Formula  Case  Theory  Remark  Result
the reaction CO2* → CO* + O* on Al/Cu-terminated η2-CuAl(001) (axes b < c < a)  -  rev-vdW-DF2  not checked against measurements  reaction energy at infinite separation of the adsorbed species 0.27 eV
reaction Al(N(CH3)2)2(Me-amd)* → Al(N(CH3)2)2* + Me-amd* on Al-terminated NiAl(100)  Me-amd: N,N'-dimethylacetamidinate  rev-vdW-DF2  this method puts whole depositions too far uphill  reaction energy at infinite separation of the adsorbed species -0.27 eV
surface reaction HCHO_ads → HCO_ads + H_ads on Ir(111) with 2.9 × 10¹⁴ cm⁻² of preadsorbed CH2CHCH2  A = 1.03 nm²  RPBE//rev-vdW-DF2  not checked against measurements  reaction energy at infinite separation of the adsorbed species -0.55 eV
the reaction CNH2* → CNH* + H* on Pt(111)  -  r2SCAN+rVV10//rev-vdW-DF2  not checked against measurements  reaction energy at infinite separation of the adsorbed species 0.60 eV
reaction Hf(N(CH3)2)3(Cp)* → Hf(cyclo[CCHCHCHCH])(N(CH3)2)3* + H* on Si-terminated HfSi(210) (axes b < c < a)  -  RPBE//rev-vdW-DF2  this method puts whole depositions too far uphill; an adsorbate's ring lies on the surface, and has nearly left its metal  reaction energy at infinite separation of the adsorbed species -0.39 eV
the reaction SiHCl* → SiH* + Cl* on Rh(100)  -  optB88-vdW//rev-vdW-DF2  not checked against measurements  reaction energy at infinite separation of the adsorbed species -1.17 eV
Hf(CH3)(ads) → Hf(CH2)(ads) + H(ads) on HfN(100) with mixed Hf/N termination  -  r2SCAN+rVV10//rev-vdW-DF2  this method puts whole depositions too far uphill  reaction energy at infinite separation of the adsorbed species -0.21 eV
a-HfSiO4  reaction Hf-O + CH3OH → Hf-OCH3 + H-O of one molecule with one Hf-O bond, attack at the Hf of one HfO6 unit, 2.02 Å bond taken as typical, leaving O shared by 3 Hf at 113° and 147° to this bond  PBE0-D3(BJ) on r2SCAN+rVV10 geometries  the same calculation in r2SCAN+rVV10 missed its lab check on reaction energies; a learned potential made the glass; other bonds change too; the search is unsure in glasses with a metal; the attacked bond doesn't fully break  reaction energy relative to the gas-phase molecule and the pristine glass (negative = exothermic) 0.52 eV